DFT results

rhombohedral Be₂KBO₃Br₂ (#155); SevenNet-l3i5 (machine-learned potential); average volume per atom 18.4 Å³/atom
tetragonal Fe₂RuCr (#123), +2.4% axial strain in the [110] direction; SevenNet-l3i5 (machine-learned potential); average volume per atom 11.8 Å³/atom
tetragonal SnMgO₃ (#99); DFT (LDA); average volume per atom 13.4 Å³/atom
Cu3In2Sb (P4/mmm); DFT (LDA); average volume per atom 16.7 Å³/atom